Hf3Zr2In3 (No. 47) | r2SCAN | interband ε2 (0.5 eV) 61 | interband ε2 (0.75 eV) 54 | interband ε2 (1 eV) 49 | interband ε2 (1.25 eV) 31 | interband ε2 (1.5 eV) 23 | interband ε2 (2 eV) 18